Calculated properties

formula; case; functional; remark; energy barrier for polarization reversal [meV per 4-atom cell]
an SnS-type monolayer of SnS; at +2% strain along the zigzag axis with the other axis held, uniform polarization reversal at fixed lattice; PBEsol; not checked against measurements; 0.16
ML GeS (structure type: SnS); ε_biaxial = +2%, homogeneous +P to −P switching, clamped cell; LDA; not checked against measurements; 100.62
ML SnTe (structure type: SnS); ε_biaxial = -2%, homogeneous +P to −P switching, clamped cell; HSE06 on r2SCAN+rVV10 geometries; "not checked against measurements; not at this method's own saddle"; 2.92
an SnS-type monolayer of GeSe; at +2% biaxial strain, uniform polarization reversal at fixed lattice; r2SCAN+rVV10; not checked against measurements; 435.27